Simulation summary

Within optB86b-vdW, a 5-layer stack of WSe2 in AbA CaC AbA BaB AbA stacking (stacking listed bottom to top, anions in uppercase) (remark: not checked against measurements) is found to have a valence band maximum with respect to the top-surface vacuum level of -5.064 eV and an EC − E_vac,top of -3.995 eV.
Within rev-vdW-DF2, the reaction CHNH* → CH* + NH* on Si-terminated TiSi(210) (axes b < c < a) (remark: not checked against measurements) is found to have an energy change of the surface reaction, each species adsorbed on its own of -0.85 eV.
the reaction Rh(C2H5)F5* → RhF5* + C2H5* on Rh(111) was studied in rev-vdW-DF2 (remark: this method puts whole depositions too far uphill), where its energy change of the surface reaction, each species adsorbed on its own equals -0.42 eV.
Within PBE0-D3(BJ)//ωB97X-D3(BJ), the removal of NH2 from gaseous Ru(NH2)3 to leave Ru(NH2)2 (remark: not checked against measurements; a ground state's spin is unsure) is found to have a bond strength (BDE, 0 K) of 3.29 eV.